Calculated properties

We ran our DFT code (PBE) on the Pt(111)-supported Au layer under an external strain of −1.5% and found that its d-band center is -3.39 eV, its lowest exchange energy E<sub>ex</sub> with the second layer is 0.27 eV, its oxygen reduction overvoltage is 0.790 V and its electrode potential for dissolution is 1.57 V.
We ran VASP (PBE+U) on a MnO film on Ag(100) with a MgO buffer layer and found that its surface work function is 2.87 eV, its E<sub>ord</sub> is 44.9 meV, its film stress is -4.79 N/m and its work of separation per unit area is 0.411 J m-2.
When MoSe<sub>2</sub>–40% WSe<sub>2</sub> solid solution with 10^20.6 cm⁻³ Nb doping, grown at 1100 °C (anion share 0.65) is calculated with VASP (PBEsol with hybrid band edges) (remark: an upper limit), the log10 of the compensating charge concentration in cm⁻³ is 12.
When TiNb<sub>7</sub>B<sub>8</sub>S<sub>8</sub> in R3m is calculated with r2SCAN, the mean atomic volume is 14.5 Å^3/atom.
We ran r2SCAN on U2Sb3As in P-4m2 and found that its magnetic moment per atom is 0.00 μB per atom.
We ran LDA on Y<sub>2</sub>Be<sub>2</sub>SiO<sub>7</sub> in P2<sub>1</sub> and found that its magnetic moment per atom is 0.00 μB per atom.
We ran HSE06 on RaMg<sub>2</sub>Bi<sub>2</sub> in P-3m1 and found that its computed smallest direct gap is 0.85 eV.
We ran HSE06 on potassium tetrafluoroaluminate (KAlF<sub>4</sub>) in P4/mbm and found that its computed band-gap energy is 9.55 eV.
We ran r2SCAN on ReO3-type uranium trioxide and found that its magnetic moment per atom is 0.00 μB per atom.
When PbGeO3 in R-3 is calculated with r2SCAN+rVV10, the smallest principal value of the conduction-band effective mass tensor is 0.73 mₑ, the heaviest principal electron mass is 1.85 mₑ, the m*<sub>DOS</sub>,e is 3.14 mₑ, the energy of the next band above the CBM at the same k-point, relative to the CBM is 1.26 eV, the minimum energy separation to the next conduction band for states near the CBM is 0.92 eV and the magnitude of the exchange splitting of the conduction band edge is 0.00 eV.
We ran r2SCAN on ScNbO4 in P-421m and found that its magnetic moment per atom is 0.00 μB per atom.
When rubidium tetrachlorocadmate (Rb<sub>2</sub>CdCl<sub>4</sub>) in I4/mmm is calculated with r2SCAN+rVV10, the energy gain upon hole self-trapping is 0.87 eV and the hole polaron level depth (ε<sub>pol</sub> − E<sub>VBM</sub>) is 2.66 eV.